Calculations on a defect pair of carbon incorporated on the oxygen sublattice and germanium incorporated on the aluminum sublattice in α-aluminum oxide (No. 167) (charge +1, spin 1, about C1 symmetry, nucleus: O with 4 Al at 1.86 to 2.00 Å, 2.68 Å from the atom with the most spin) with hybrid DFT (HSE06) yield a p contribution to the site's PAW-sphere spin magnetisation of 0.033 electrons.
With hybrid DFT (HSE06), we obtain for Na on Al's site in wurtzite AlN (P63mc) (charge +2, spin 1, about C3v symmetry, nucleus: N with 4 Al at 1.86 to 1.90 Å, 2.86 Å from the atom with the most spin, mean of 6 alike) (remark: the ground state is unsure; may be spin-contaminated) a p contribution to the site's PAW-sphere spin magnetisation of 0.038 electrons.
With hybrid DFT (HSE06), we obtain for a defect pair of fluorine incorporated on the oxygen sublattice and tungsten incorporated on the hafnium sublattice in HZO (HfZrO4) (No. 7) (polar orthorhombic phase, Hf and Zr in alternate (001) planes, charge -1, spin 1, on the O site with 2 Hf and 1 Zr at a mean 2.11 Å, about C1 symmetry, nucleus: O with 2 Zr at 2.13 to 2.25 Å, 1 W at 2.15 Å and 1 Hf at 2.21 Å, 2.15 Å from the atom with the most spin) a p contribution to the site's PAW-sphere spin magnetisation of 0.024 electrons.
With hybrid DFT (HSE06), we obtain for iridium incorporated on the titanium sublattice in antiferrodistortive STO (charge +2, spin 3/2, about C1 symmetry, nucleus: O with 1 Ir at 1.89 Å, 1 Ti at 2.12 Å and 2 Sr at 2.67 to 2.77 Å, 1.89 Å from the atom with the most spin, mean of 2 alike) (remark: some of the distortion may be the host's own) a p contribution to the site's PAW-sphere spin magnetisation of 0.173 electrons.
Calculations on a defect pair of nitrogen incorporated on the oxygen sublattice and nitrogen incorporated on the oxygen sublattice in baddeleyite (zirconium dioxide) (charge +1, spin 1/2, on the O site with 3 Zr at a mean 2.09 Å and the O site with 3 Zr at a mean 2.09 Å, about C1 symmetry, nucleus: N with 1 N at 1.35 Å and 2 Zr at 2.11 to 2.21 Å, part of the defect and with the most spin) with hybrid DFT (HSE06) yield a p contribution to the site's PAW-sphere spin magnetisation of 0.376 electrons.
With hybrid DFT (HSE06), we obtain for a defect pair of tantalum incorporated on the hafnium sublattice and interstitial nitrogen in monoclinic hafnia (charge +1, spin 1/2, about C1 symmetry, nucleus: O with 3 Hf at 2.05 to 2.08 Å, 3.16 Å from the atom with the most spin) (remark: this charge is never the stable one) a p contribution to the site's PAW-sphere spin magnetisation of 0.030 electrons.
With hybrid DFT (HSE06), we obtain for a defect pair of gallium incorporated on the magnesium sublattice and titanium incorporated on the magnesium sublattice in magnesium oxide (MgO) (charge -1, spin 1, about C2v symmetry, nucleus: O with 5 Mg at 2.05 to 2.15 Å and 1 Ga at 2.18 Å, 4.56 Å from the atom with the most spin, mean of 2 alike) a p contribution to the site's PAW-sphere spin magnetisation of -0.006 electrons.
With hybrid DFT (HSE06), we obtain for B on Si's site next to B on Si's site in HfSiO4 (I41/amd) (charge -1, spin 1/2, about C1 symmetry, nucleus: O with 1 B at 1.63 Å and 2 Hf at 2.31 to 2.32 Å, with the most spin) (remark: this charge is never the stable one) a p contribution to the site's PAW-sphere spin magnetisation of 0.681 electrons.